{"compound": "NiAs-type CoSb", "space_group": "P63/mmc, no. 194", "method": "r2SCAN+rVV10", "net magnetic moment μ [μB/atom]": 0.00}
{"compound": "Au1 Hf1 O3", "space_group": "Pmmm, no. 47", "method": "r²SCAN", "net magnetic moment μ [μB/atom]": 0.00}
{"compound": "VSCl", "space_group": "I41md", "method": "r2SCAN+rVV10", "net magnetic moment μ [μB/atom]": 0.67}
{"compound": "C1 Fe1 Ga1 Ho1 Mn1", "space_group": "C2/m, no. 12", "method": "r²SCAN", "remark": "4f moments left out", "net magnetic moment μ [μB/atom]": 0.00}
{"compound": "As6 Ba1 Be6 Sr2", "space_group": "P-31m, no. 162", "method": "r²SCAN", "net magnetic moment μ [μB/atom]": 0.00}
{"compound": "FeAlSb", "space_group": "F-43m", "method": "r2SCAN+rVV10", "net magnetic moment μ [μB/atom]": 0.00}
{"compound": "ScTi3Mn8", "space_group": "R3m", "method": "r²SCAN", "net magnetic moment μ [μB/atom]": 0.62}
{"compound": "Hf1 Mo1 Ru1", "space_group": "P21/m, no. 11", "method": "r²SCAN", "net magnetic moment μ [μB/atom]": 0.00}